First-principles data

Formula  Space group  System  Functional  Remark  Result
manganese sulfide (MnS)  I-4m2  neutral S self-interstitial (S_i), 32-atom cell  r2SCAN  -  largest shift of a host atom 0.437 Å
spinel cobalt orthosilicate  -  neutral Si-on-Co antisite defect (Si_Co), 28-atom cell, from the pure elements  vdW-DF-C09  doubtful: it includes the strain energy of another functional's geometry  formation energy -1.55 eV
Ti5NbN6  P-3m1  C on the N site (C_N) (site 2 of 3), 4.17% C  rev-vdW-DF2  -  density of states within about 0.4 eV of the Fermi level 0.415 states/eV per atom
LaTiTaO6  P312  (11-20) surface, 5.3 Å film  PBE  -  electron affinity 3.83 eV
In2GaAlSb3As  Pmm2  -  PBEsol  -  formation energy -0.10 eV/atom
rock-salt indium nitride(001) surface  Fm-3m  4.7 Å film  PBE  -  density of states within about 0.2 eV of the Fermi level 0.093 states/eV per atom
lithium thiogallate (LiGaS2)  -  slab model of the (11-20) surface, about 8 Å thick (on the ordered crystal's own axes)  PBEsol  -  calculated band gap 2.08 eV
InBP2  R3m  -  r2SCAN+rVV10  doubtful: it includes the strain energy of another functional's geometry  formation energy 0.07 eV/atom